| crystal | system | theory | remark | molecular adsorption energy (negative if bound) [eV] |
|---|---|---|---|---|
| bare W(110) slab | tetrakis(ethylmethylamido)hafnium adsorbed on a full inhibitor layer of trimethoxy(propyl)silane (bound by Si(nPr)(OMe)3 → SiC5H13O2* + CH2O* + ½ H2; 2.0 per nm²), less one molecule per cell,, 1.48 nm² supercell | r2SCAN+rVV10 | not checked against measurements; the reference layer relaxed to a lower form | -1.37 |
| bare Cu(111) slab | dichlorobis(cyclopentadienyl)hafnium adsorbed on a full inhibitor layer of butanethiol (bound by BuSH → C4H9S* + ½ H2; 6.1 per nm²), less one molecule per cell,, 1.48 nm² supercell | optB88-vdW//r2SCAN+rVV10 | not checked against measurements | -0.83 |
| bare Ru(0001) | RuO4 adsorbed on a full inhibitor layer of acetylacetone (enol) (bound by Hacac → C5H7O2* + ½ H2; 2.5 per nm²), 1.57 nm² cell | optB88-vdW//r2SCAN+rVV10 | not checked against measurements; its electronic state is in doubt | -1.56 |
| a-SiO2 with a surface OH coverage of 4.1 per nm² | MoO2Cl2 adsorbed on a full inhibitor layer of trimethoxy(phenyl)silane (bound by SiPh(OMe)3 + H* → SiC8H11O2* + CH4O; 2.1 per nm²), less one molecule per cell,, 1.45 nm² supercell | ωB97M-V//r2SCAN+rVV10 | not checked against measurements; one patch of a glass that a learned potential made; the reference layer relaxed to a lower form; the slab has a lower form | -1.02 |
| a-Si3N4 with 4.3 NH2/nm² and 4.3 NH/nm² | Mo(CO)6 adsorbed on a full inhibitor layer of methanesulfonic acid (bound by MeSO3H + NH2* → CH3SO3* + NH3; 3.4 per nm²), 1.16 nm² supercell | ωB97M-V//r2SCAN+rVV10 | not checked against measurements; one patch of a glass that a learned potential made; the slab has a lower form | -0.73 |
| a-Al2O3 with a surface OH coverage of 7.2 per nm² | H2O adsorbed on a full inhibitor layer of ethanol (bound by EtOH + OH* → C2H5O* + H2O; 5.4 per nm²), 1.11 nm² supercell | HSE06-D3(BJ)//r2SCAN+rVV10 | r2SCAN+rVV10 missed its lab check on layers' densities and losses; one patch of a glass that a learned potential made; the reference surface relaxed to a lower form; the slab has a lower form | -0.74 |
| bare Mo(110) | trimethylgallium adsorbed on a full inhibitor layer of butanethiol (bound by BuSH → C4H9S* + ½ H2; 5.9 per nm²), 1.54 nm² cell | r2SCAN+rVV10 | not checked against measurements | -0.41 |
| amorphous HfO2 with 6.7 OH per nm² | dichlorobis(cyclopentadienyl)hafnium adsorbed on a full inhibitor layer of aniline (bound by aniline + OH* → C6H6N* + H2O; 4.2 per nm²), 1.19 nm² cell | ωB97M-V//r2SCAN+rVV10 | not checked against measurements; one patch of a glass that a learned potential made | -0.87 |
| clean (100)-oriented TiN surface | bis(tert-butylimido)bis(dimethylamido)molybdenum adsorbed on a full inhibitor layer of butanethiol (bound by BuSH → C4H9S* + ½ H2; 5.6 per nm²), 1.78 nm² supercell | r2SCAN+rVV10 | not checked against measurements; the reference layer relaxed to a lower form | -0.59 |